formula & functional & remark & log10 of the forward rate constant in site⁻¹ s⁻¹ at 200 °C and unit coverages & log10 of the forward rate constant in site⁻¹ s⁻¹ at 300 °C and unit coverages & log10 of the forward rate constant in site⁻¹ s⁻¹ at 400 °C and unit coverages & common logarithm of the rate constant of the back reaction in s⁻¹ per site, at 300 °C and unit coverages \\
\hline
the reaction Rh(CH2CHCHCH2)(Cp)* + O* → Rh(CH2CHCHCH)(Cp)* + OH* on Rh(100) & harmonic transition-state theory on RPBE//rev-vdW-DF2 & an adsorbate's ring lies on the surface, and has nearly left its metal & -0.3 & 1.7 & 3.2 & -0.4 \\